Simulation summary

crystal; symmetry; system; theory; remark; result; experiment
NbC (niobium carbide); P-6m2, no. 187; -; GGA-PBE; -; "ρ 7.495 g cm⁻³; nearest-neighbor distance averaged over all atoms 2.275 Å; lattice parameter a 3.056 Å; c-axis lattice parameter 2.873 Å; mean bond length between the C site and its 6 nearest neighbours 2.275 Å"; NbC (Fm-3m): density = 7.8 g/cm³ (298 K)
GaBNAs; P3m1, no. 156; -; rev-vdW-DF2; -; "ρ 4.945 g cm⁻³; nearest-neighbor distance averaged over all atoms 2.094 Å; lattice parameter a 2.655 Å; c-axis lattice parameter 9.324 Å; mean bond length between the Ga site and its 9 nearest neighbours 2.738 Å"; -
ordered Hg0.5Cd0.5Se; P63mc, no. 186; -; GGA-PBEsol; -; "ρ 6.824 g cm⁻³; nearest-neighbor distance averaged over all atoms 2.647 Å; lattice parameter a 4.329 Å; c-axis lattice parameter 14.12 Å; mean bond length between the Cd site and its 4 nearest neighbours 2.644 Å"; -
Na2S3; Cmc21; -; GGA-PBEsol; -; "ρ 2.296 g cm⁻³; nearest-neighbor distance averaged over all atoms 2.417 Å; lattice parameter a 6.824 Å; unit-cell parameter b 9.022 Å; c-axis lattice parameter 6.679 Å; d_avg (S site to first-shell neighbours) 2.110 Å"; -
PbSnS2; P4/mmm; -; GGA-PBE; -; "ρ 6.232 g cm⁻³; nearest-neighbor distance averaged over all atoms 2.960 Å; lattice parameter a 4.190 Å; c-axis lattice parameter 5.919 Å; mean bond length between the S site and its 6 nearest neighbours 2.962 Å"; PbSnS2 (teallite, Pnma): density = 6.4 g/cm³
Ti2O3 (titanium(III) oxide); R3m, no. 160; -; GGA-PBEsol; -; "ρ 4.449 g cm⁻³; nearest-neighbor distance averaged over all atoms 1.967 Å; lattice parameter a 3.229 Å; c-axis lattice parameter 17.83 Å; d_avg (Ti site to first-shell neighbours) 2.018 Å"; Ti2O3 (hexagonal, R-3c): density = 4.6 g/cm³ (theoretical density)
Al2PAs; P-4m2; -; GGA-PBEsol; -; "ρ 3.065 g cm⁻³; nearest-neighbor distance averaged over all atoms 2.400 Å; lattice parameter a 3.942 Å; c-axis lattice parameter 5.574 Å; mean bond length between the Al site and its 4 nearest neighbours 2.414 Å"; -
zinc-blende CdS; F-43m; -1% biaxial strain in the (001) plane; GGA-PBE; -; "ρ 4.625 g cm⁻³; nearest-neighbor distance averaged over all atoms 2.564 Å; distance from cadmium to the closest atom in its first coordination shell 2.564 Å; distance from cadmium to the furthest atom in its first coordination sphere 2.564 Å; out-of-plane strain ε⊥ for the (001) orientation 1.403 %"; unstrained CdS (cubic, F-43m): density = 4.82 g/cm³
ordered AlP0.375As0.625; R3m, no. 160; -; GGA-PBEsol; -; "ρ 3.228 g cm⁻³; nearest-neighbor distance averaged over all atoms 2.410 Å; lattice parameter a 3.961 Å; c-axis lattice parameter 77.62 Å; mean bond length between the Al site and its 4 nearest neighbours 2.426 Å"; -
Ru2SrCaO6; Amm2, no. 38; -; GGA-PBEsol; -; "ρ 6.198 g cm⁻³; nearest-neighbor distance averaged over all atoms 2.067 Å; lattice parameter a 7.308 Å; unit-cell parameter b 3.181 Å; c-axis lattice parameter 9.815 Å; mean bond length between the Ca site and its 8 nearest neighbours 2.443 Å"; -
In3Al2P3As2; Imm2; -; GGA-PBEsol; -; "ρ 4.390 g cm⁻³; nearest-neighbor distance averaged over all atoms 2.467 Å; lattice parameter a 4.084 Å; unit-cell parameter b 4.105 Å; c-axis lattice parameter 28.93 Å; mean bond length between the In site and its 4 nearest neighbours 2.560 Å"; -
MgMn2O4 (magnesium manganite); Cmc21, no. 36; -; GGA-PBE; -; "ρ 4.804 g cm⁻³; nearest-neighbor distance averaged over all atoms 1.943 Å; lattice parameter a 3.003 Å; unit-cell parameter b 9.715 Å; c-axis lattice parameter 9.392 Å; mean bond length between the Mn site and its 6 nearest neighbours 2.033 Å"; -
Cu2LaSi2; I4/mmm, no. 139; -; GGA-PBEsol; -; "ρ 6.446 g cm⁻³; nearest-neighbor distance averaged over all atoms 2.553 Å; lattice parameter a 4.104 Å; c-axis lattice parameter 9.854 Å; mean bond length between the La site and its 16 nearest neighbours 3.175 Å"; a = 4.152, c = 9.932 Å (ThCr2Si2 type, powder, 300 K, X-ray diffraction)
In3AlP4; Pm; -; r2SCAN meta-GGA; -; "ρ 4.237 g cm⁻³; nearest-neighbor distance averaged over all atoms 2.459 Å; lattice parameter a 6.714 Å; unit-cell parameter b 4.084 Å; c-axis lattice parameter 7.079 Å; angle between the a and c axes of the conventional cell 90.06 °"; -
CoPtSi; F-43m, no. 216; -; GGA-PBEsol; -; "ρ 11.00 g cm⁻³; nearest-neighbor distance averaged over all atoms 2.401 Å; lattice parameter a 5.544 Å; mean bond length between the Co site and its 8 nearest neighbours 2.401 Å"; -
Al2YLaO6; I-42m, no. 121; -; GGA-PBEsol; -; "ρ 6.021 g cm⁻³; nearest-neighbor distance averaged over all atoms 1.993 Å; lattice parameter a 5.257 Å; c-axis lattice parameter 7.538 Å; mean bond length between the Y site and its 4 nearest neighbours 2.328 Å"; -
Bi2Sr4PN; Amm2, no. 38; -; r2SCAN meta-GGA; -; "ρ 5.458 g cm⁻³; nearest-neighbor distance averaged over all atoms 2.878 Å; lattice parameter a 5.642 Å; unit-cell parameter b 4.085 Å; c-axis lattice parameter 21.47 Å; mean bond length between the Bi site and its 2 nearest neighbours 3.187 Å"; -
YAlN2; R3m; -; GGA-PBE; -; "ρ 4.142 g cm⁻³; nearest-neighbor distance averaged over all atoms 2.002 Å; lattice parameter a 3.412 Å; c-axis lattice parameter 17.17 Å; mean bond length between the Y site and its 4 nearest neighbours 2.212 Å"; -
InN (indium nitride); -; -; r2SCAN meta-GGA; -; "ρ 6.839 g cm⁻³; nearest-neighbor distance averaged over all atoms 2.163 Å; lattice parameter a 3.551 Å; c-axis lattice parameter 5.728 Å; mean bond length between the N site and its 4 nearest neighbours 2.166 Å"; density = 6.81 g/cm³ (298 K), a = 3.54, c = 5.74 Å (wurtzite)
SnWS3Te; P21/m, no. 11; -; r²SCAN+rVV10; -; "ρ 6.258 g cm⁻³; nearest-neighbor distance averaged over all atoms 2.501 Å; lattice parameter a 6.613 Å; unit-cell parameter b 3.295 Å; c-axis lattice parameter 12.82 Å; angle between the a and c axes of the conventional cell 91.94 °"; -
PbCdPt; P4/nmm, no. 129; -; GGA-PBE; -; "ρ 11.67 g cm⁻³; nearest-neighbor distance averaged over all atoms 2.870 Å"; -
SbGa2P2As; Imm2, no. 44; -; GGA-PBE; -; "ρ 4.419 g cm⁻³; nearest-neighbor distance averaged over all atoms 2.465 Å; lattice parameter a 3.973 Å; unit-cell parameter b 4.047 Å; c-axis lattice parameter 18.61 Å; mean bond length between the Sb site and its 4 nearest neighbours 2.775 Å"; -
α-PbO2-type germanium dioxide; Pbcn, no. 60; -; GGA-PBE; -; "ρ 6.067 g cm⁻³; nearest-neighbor distance averaged over all atoms 1.897 Å; lattice parameter a 4.374 Å; unit-cell parameter b 5.410 Å; c-axis lattice parameter 4.840 Å; mean bond length between the Ge site and its 6 nearest neighbours 1.922 Å"; GeO2 (rutile, P42/mnm): density = 6.2777 g/cm³ (298 K, X-ray density)
Ga3PSb2; I-4m2, no. 119; -; GGA-PBEsol; -; "ρ 5.248 g cm⁻³; nearest-neighbor distance averaged over all atoms 2.522 Å; lattice parameter a 4.161 Å; c-axis lattice parameter 17.68 Å; mean bond length between the P site and its 4 nearest neighbours 2.438 Å"; -
VWC; Pna21, no. 33; -; r2SCAN meta-GGA; -; "ρ 11.70 g cm⁻³; nearest-neighbor distance averaged over all atoms 2.031 Å; lattice parameter a 5.120 Å; unit-cell parameter b 5.937 Å; c-axis lattice parameter 4.607 Å; mean bond length between the V site and its 3 nearest neighbours 2.055 Å"; -
MnSe2 (manganese diselenide); Fd-3m, no. 227; -; GGA-PBE; -; "ρ 5.451 g cm⁻³; nearest-neighbor distance averaged over all atoms 2.480 Å; lattice parameter a 10.12 Å; mean bond length between the Se site and its 3 nearest neighbours 2.480 Å"; -
MoSnSe4; P-6m2, no. 187; -; rev-vdW-DF2; -; "ρ 6.406 g cm⁻³; nearest-neighbor distance averaged over all atoms 2.658 Å; lattice parameter a 3.528 Å; c-axis lattice parameter 12.76 Å; mean bond length between the Se site and its 3 nearest neighbours 2.658 Å"; -
MnTaNbO6; P42nm; -; GGA-PBEsol; -; "ρ 6.785 g cm⁻³; nearest-neighbor distance averaged over all atoms 1.998 Å; lattice parameter a 4.747 Å; c-axis lattice parameter 9.228 Å; mean bond length between the Mn site and its 6 nearest neighbours 2.119 Å"; -
Rb2TaNbO6; Fm-3m; -; r2SCAN meta-GGA; -; "ρ 6.809 g cm⁻³; nearest-neighbor distance averaged over all atoms 2.187 Å; lattice parameter a 8.080 Å; mean bond length between the Rb site and its 12 nearest neighbours 2.857 Å"; -
Fe3N (triiron nitride); P6322, no. 182; -; GGA-PBEsol; doubtful; ρ 7.795 g cm⁻³; density = 7.36 g/cm³
ScBN2; Pmmn, no. 59; -; rev-vdW-DF2; -; "ρ 3.627 g cm⁻³; nearest-neighbor distance averaged over all atoms 1.661 Å; lattice parameter a 2.833 Å; unit-cell parameter b 4.713 Å; c-axis lattice parameter 5.745 Å; mean bond length between the Sc site and its 3 nearest neighbours 2.061 Å"; -
CrZrN2; P4/mmm, no. 123; -; GGA-PBE; -; "ρ 6.525 g cm⁻³; nearest-neighbor distance averaged over all atoms 2.203 Å; lattice parameter a 3.145 Å; c-axis lattice parameter 4.406 Å; mean bond length between the Cr site and its 6 nearest neighbours 2.217 Å"; -